Compound & Symmetry & Functional & Result \\
\hline
SrAg2AlSi & Imm2 & r²SCAN & mean Bader atomic volume of strontium 18.8 Å³; mean Bader atomic volume of silver 23.9 Å³; mean Bader atomic volume of aluminum 13.4 Å³; mean Bader atomic volume of silicon 25.8 Å³ \\
hexagonal ZnRh$_{3}$CaSi & P$\bar{6}$m2, no. 187 & r²SCAN & mean Bader atomic volume of calcium 13.8 Å³; mean Bader atomic volume of rhodium 20.4 Å³; mean Bader atomic volume of zinc 12.5 Å³; mean Bader atomic volume of silicon 11.8 Å³ \\
monoclinic Y$_{6}$SbAs$_{2}$P$_{3}$ & C2/m, no. 12 & r²SCAN & mean Bader atomic volume of yttrium 15.5 Å³; mean Bader atomic volume of antimony 38.3 Å³; mean Bader atomic volume of arsenic 33.9 Å³; mean Bader atomic volume of phosphorus 32.0 Å³ \\
tetragonal Al$_{16}$Co$_{3}$La$_{4}$ & P4/mmm, no. 123 & r²SCAN & mean Bader atomic volume of lanthanum 21.7 Å³; mean Bader atomic volume of cobalt 27.5 Å³; mean Bader atomic volume of aluminum 16.6 Å³ \\
NpIBr3 & Pmma & r2SCAN+rVV10 & mean Bader atomic volume of neptunium 20.2 Å³; mean Bader atomic volume of iodine 50.2 Å³; mean Bader atomic volume of bromine 37.8 Å³ \\
hexagonal In$_{3}$MgSc$_{5}$ & P6$_{3}$/mcm, no. 193 & r²SCAN & mean Bader atomic volume of scandium 14.2 Å³; mean Bader atomic volume of magnesium 10.4 Å³; mean Bader atomic volume of indium 40.8 Å³ \\
hexagonal BaLiP & P6$_{3}$/mmc, no. 194 & r2SCAN+rVV10 & mean Bader atomic volume of lithium 4.0 Å³; mean Bader atomic volume of barium 28.8 Å³; mean Bader atomic volume of phosphorus 43.3 Å³ \\
monoclinic Mn$_{2}$MgGe$_{4}$O$_{12}$ & C2, no. 5 & r2SCAN+U & mean Bader atomic volume of magnesium 5.2 Å³; mean Bader atomic volume of manganese 8.1 Å³; mean Bader atomic volume of germanium 7.6 Å³; mean Bader atomic volume of oxygen 14.6 Å³ \\
CeAgSn & P63mc & r²SCAN & mean Bader atomic volume of cerium 22.9 Å³; mean Bader atomic volume of silver 24.4 Å³; mean Bader atomic volume of tin 30.4 Å³ \\
K2Po & Fm-3m & r2SCAN+rVV10 & mean Bader atomic volume of potassium 26.3 Å³; mean Bader atomic volume of polonium 78.3 Å³ \\
tetragonal Mn$_{2}$WTa$_{3}$ & P4/mmm, no. 123 & r²SCAN & mean Bader atomic volume of tantalum 14.7 Å³; mean Bader atomic volume of tungsten 18.4 Å³; mean Bader atomic volume of manganese 14.1 Å³ \\
triclinic MoPu$_{3}$Ba$_{4}$O$_{12}$ & P$\bar{1}$, no. 2 & r2SCAN+U & mean Bader atomic volume of barium 23.7 Å³; mean Bader atomic volume of plutonium 15.5 Å³; mean Bader atomic volume of molybdenum 10.9 Å³; mean Bader atomic volume of oxygen 14.3 Å³ \\